## tetragonal Mo3W2Nb4 [I4/mmm], slab: large
r2SCAN meta-GGA results
remark: +3.22 eV on another face
r2SCAN-calculated ΔΔE_ads(C − O): 2.57 eV